DFT results

aqueous cleavage of the Hf-N bond of Hf(NH2)3-NHHf(NH2)3 (a cluster model of a nitrogen-rich nitride of Hf) by OH⁻, 3 extra explicit H2O, [etchant] = 1 M, hydrolysis pathway by ωB97M-V/SMD//B3LYP-D4 (remark: this method missed its lab check; includes the metal's uptake of water; the metal may hold too few waters; forms with a further bridge, which can be much lower, were left out) -> electronic energy of the entrance-channel complex relative to the separated-reactant asymptote -389.4 kJ mol⁻¹, electronic energy of the Hf–N bond-breaking TS with respect to the isolated reactants -338.4 kJ mol⁻¹, relative electronic energy of the product complex (separated reactants set to zero) -405.5 kJ mol⁻¹
HF-assisted Ge-Si hydrolysis step in aqueous etching of SiGe (modeled by the GeH₂(SiH₃)-SiH₃ cluster), 1 M etchant, +3 explicit H2O, direct reaction, no adduct formed by ωB97M-V/SMD//B3LYP-D4 (remark: this method missed its lab check) -> electronic energy of the entrance-channel complex relative to the separated-reactant asymptote -22.9 kJ mol⁻¹, electronic energy of the transition state relative to the separated reactants (Si-F forms, Ge-O forms, Ge-Si breaks and H transfer) 140.6 kJ/mol, relative electronic energy of the product complex (separated reactants set to zero) -12.0 kJ mol⁻¹
Si–Ge bond cleavage in SiH₃-GeH₃ (a cluster model of SiGe) by HF₂⁻ in aqueous solution, with 3 extra explicit water molecules and 1 M etchant, via an associative route by ωB97M-V/SMD//B3LYP-D4 (remark: this method missed its lab check) -> electronic energy of the entrance-channel complex relative to the separated-reactant asymptote -15.6 kJ mol⁻¹, electronic energy of the first saddle point (Si–F bond formation) measured from the separated reactants 8.8 kJ mol⁻¹, electronic energy of formation of the first intermediate (adduct) from the isolated reactants 4.6 kJ mol⁻¹, electronic energy of the bond-cleaved second intermediate (new substituent at the center) measured from the reactants at infinite separation 17.4 kJ mol⁻¹, E_rel of TS3 (2 H transfers, electronic energy, zero at isolated reactants) 56.6 kJ mol⁻¹, relative electronic energy of the product complex (separated reactants set to zero) -114.7 kJ mol⁻¹
aqueous-phase reaction of H2O with Ge(OH)₃-GeH₃ (Ge cluster model) that breaks the Ge-Ge bond, 3 additional explicit water molecules, pure water, associative mechanism by ωB97M-V/SMD//B3LYP-D4 (remark: this method missed its lab check) -> electronic energy of the entrance-channel complex relative to the separated-reactant asymptote -35.8 kJ mol⁻¹, electronic energy change from the isolated reactants to the first TS (germanium–oxygen bond formation and 2 hydrogen transfers) 38.7 kJ mol⁻¹, electronic energy of formation of the first intermediate (adduct) from the isolated reactants 28.2 kJ mol⁻¹, electronic energy of TS2 (Ge–Ge bond cleavage) relative to separated reactants 103.9 kJ mol⁻¹, electronic energy of the bond-cleaved second intermediate (new substituent at the center) measured from the reactants at infinite separation 102.5 kJ mol⁻¹, E_rel of TS3 (2 H transfers, electronic energy, zero at isolated reactants) 121.1 kJ mol⁻¹